First-principles data

Compound	Case	Method	Remark	Conduction band minimum below the vacuum level [eV]
MnBiSbTe4	nanosheet	DFT-PBE	-	4.04
GaS	nanosheet, uniaxially strained in-plane by +1.5%, normal to a shortest lattice vector, remaining dimensions unchanged	DFT-PBEsol	-	3.83
CdHgBr4	sheet	DFT-PBE	-	4.91
ordered Hf0.5Zr0.5Se2	nanosheet, biaxial in-plane strain ε = +1%	rSCAN	-	5.12
BiSbTe3	nanosheet, uniaxial ΔL/L0 = -0.75% along the in-plane direction orthogonal to a shortest lattice vector	DFT-PBEsol	-	4.34
Sb2OTe2	nanosheet, biaxial in-plane strain ε = +0.75%	PBE+D3(BJ)	-	3.71
PtSe2	nanosheet	revPBE	-	4.29
WSeS	sheet, +0.75% uniaxial strain along a shortest lattice vector	DFT-PBE	doubtful	3.61
BiAsSe2Te	nanosheet	TPSS	doubtful	4.88
CaCdCl4	sheet, -1.5% uniaxial strain in its plane, at right angles to a shortest lattice vector	RPBE	-	4.03
VReS2Se2	nanosheet, lattice parameters set to MoReS2Se2 values	PBEsol+SOC	doubtful	4.75
Cu2WS2Se2	nanosheet, biaxial in-plane strain ε = +0.8%	DFT (LDA)	doubtful	4.45
GeSe	sheet, -3% biaxial strain in its plane	DFT-PBEsol	-	3.38
GaSe	nanosheet, biaxial in-plane strain ε = +1%	DFT (LDA)	-	4.07
Hf3SnSe2S6	nanosheet	r2SCAN+rVV10	-	6.26
SrBiS2F	nanosheet	DFT-PBEsol	-	4.38
ScGe2SbS5	sheet, +1% biaxial strain in its plane	DFT-PBE	doubtful	5.61
InS	nanosheet, uniaxial ΔL/L0 = +1.5% along the in-plane direction orthogonal to a shortest lattice vector	HSE06@PBE	-	4.17
SnSb2Te4	nanosheet, biaxial in-plane strain ε = +2.4%	DFT-PBE	-	4.64
Ga2In2SeTe5	nanosheet	DFT-PBEsol	doubtful	4.07
CaH4ZnO4	sheet, -1% biaxial strain in its plane	rev-vdW-DF2	-	0.96
InSbSeTe2	nanosheet, lattice parameters set to BiSbSeTe2 values	DFT-PBE	doubtful	4.52
GeScSbTe4	sheet	DFT-PBE	doubtful	4.76
BiGaTe3	nanosheet	DFT-PBEsol	doubtful	4.11
PbTiBr6	nanosheet, uniaxial strain εxx = +3.2%, x ∥ shortest lattice vector	DFT-HSE06	-	4.81
VTe2	nanosheet	DFT-PBE	-	4.85
ordered GeTe0.5Se0.5	nanosheet	DFT (LDA)	-	3.84
Al2BN3	nanosheet, biaxial in-plane strain ε = -1%	PBE+D3	-	1.51
HfSnS2Se2	nanosheet, uniaxial ΔL/L0 = -1% along the in-plane direction orthogonal to a shortest lattice vector	DFT-r2SCAN	doubtful	6.18
GeCrTe3	nanosheet, biaxial in-plane strain ε = +2.4%	DFT (LDA)	-	4.92
Sn3ZnO4	sheet, +1.5% biaxial strain in its plane	DFT-PBEsol	doubtful	2.79
SnCdSSe	nanosheet	DFT (LDA)	doubtful	4.03